Computed values

compound & case & theory & remark & result \\
\hline
amorphous Si$_3$N$_4$ with surface densities of 4.3 NH$_2$ and 4.3 NH per nm² & reaction N-H* + Ru(EtCp)(NC4H4) → N-Ru(EtCp)* + pyrrole (Ru(EtCp)(NC4H4) = (ethylcyclopentadienyl)(pyrrolyl)ruthenium), cell footprint 1.16 nm² & HSE06-D3(BJ)//r2SCAN+rVV10 & not checked against measurements; its edge-sharing tetrahedra may be unusually reactive; one patch of a glass that a learned potential made; the slab has a lower form & reaction energy (from the separated reactants to the separated products, with the surface annealed) 0.66 eV \\
non-crystalline HfO$_2$ with an areal fluorine density of 6.7 atoms nm⁻² & reaction MoO2Cl2 → MoO2Cl* + Cl* at a full inhibitor layer of butanethiol (bound by BuSH + F* → C4H9S* + HF; 4.2 per nm²), less one molecule per cell,, cell footprint 1.19 nm² & r2SCAN+rVV10 & not checked against measurements; an unconfirmed saddle; one patch of a glass that a learned potential made; the slab has a lower form & shift of the transition-state energy by the inhibitor (inhibited less uninhibited surface, each at its best site) 0.85 eV \\
Si(110) surface with each topmost Si atom capped by one hydrogen atom & MoOCl4 adsorbed, cell footprint 1.25 nm² & transition-state theory on r2SCAN+rVV10 & not checked against measurements; an electron probably moves on adsorption & Arrhenius activation energy of molecular desorption (250 °C) 0.52 eV; log10 of the prefactor of molecular desorption in s⁻¹ (250 °C) 16.4; log10 of the rate constant of molecular desorption in s⁻¹ (150 °C) 10.2; log10 of the rate constant of molecular desorption in s⁻¹ (250 °C) 11.4; log10 of the rate constant of molecular desorption in s⁻¹ (350 °C) 12.2; log10 of the rate constant of molecular desorption in s⁻¹ (450 °C) 12.7 \\
clean Cu(110) surface & tricarbonyl(trimethylenemethane)ruthenium adsorbed on a full inhibitor layer of (dimethylamino)trimethylsilane (bound by SiMe3(NMe2) → SiC5H14N* + ½ H2; 1.9 per nm²), less one molecule per cell,, surface cell area 1.08 nm², p = 10 Pa & transition-state theory on rev-vdW-DF2//r2SCAN+rVV10 & not checked against measurements; with estimated vibrations & log10 of the equilibrium fractional coverage by the intact molecule, ignoring reactions (250 °C) -0.1 \\
pristine (100) surface of TiN & reaction CCTBA → Co2(CO)5(C6H10)* + CO* (CCTBA = dicobalt hexacarbonyl tert-butylacetylene) at a full inhibitor layer of aniline (bound by aniline → C6H6N* + ½ H2; 4.5 per nm²), surface cell area 1.78 nm², p = 10 Pa & transition-state theory on optB88-vdW//r2SCAN+rVV10 & not checked against measurements; from a constrained structure, not a true saddle; the final products' energy is unknown; with estimated vibrations & log10 of the net rate per site in s⁻¹, ignoring competing reactions (150 °C) -55.0; log10 of the net rate per site in s⁻¹, ignoring competing reactions (250 °C) -45.0; log10 of the net rate per site in s⁻¹, ignoring competing reactions (350 °C) -38.1 \\
clean W(110) surface & reaction C2H6Si* → CH3* + CH3Si* at a full inhibitor layer of dichlorodimethylsilane (bound by SiMe2Cl2 → SiC2H6* + 2 Cl*; 2.0 per nm²), cell footprint 1.48 nm² & transition-state theory on optB88-vdW//r2SCAN+rVV10 & r2SCAN+rVV10 missed its lab check on layers' densities and losses; faster ways of decomposing weren't searched; other bonds change too; the product can fall back, so it assumes a further step that takes 1 s; the products may lie far above their lowest places; with estimated vibrations & log10 of the net rate per site in s⁻¹, ignoring competing reactions (150 °C) 0.9; log10 of the net rate per site in s⁻¹, ignoring competing reactions (250 °C) 0.7; log10 of the net rate per site in s⁻¹, ignoring competing reactions (350 °C) 0.5; log10 of the net rate per site in s⁻¹, ignoring competing reactions (450 °C) 0.4 \\
amorphous WO3 with 4.1 OH per nm² (a model of tungsten's native oxide), carrying the product of O-H* + Ru(tmm)(CO)3 → O-Ru(CO)3(tmm·H)* & reaction Ru(CO)3(tmm·H)* + H2 → RuH(CO)3* + tmm·H2, cell footprint 1.46 nm² & rev-vdW-DF2//r2SCAN+rVV10 & not checked against measurements; one patch of a glass that a learned potential made & reaction energy (from the separated reactants to the adsorbed products) -0.55 eV; reaction energy (from the separated reactants to the separated products) -0.13 eV; desorption energy of the gaseous product 0.42 eV \\
clean Mo(110) surface & reaction MoF6 → MoF4* + F* + F* at a full inhibitor layer of acetic acid (bound by AcOH → C2H3O* + O* + ½ H2; 3.9 per nm²), less one molecule per cell,, cell footprint 1.54 nm² & optB88-vdW//r2SCAN+rVV10 & not checked against measurements; other bonds change too & reaction energy (from the separated reactants to the adsorbed products) -1.91 eV \\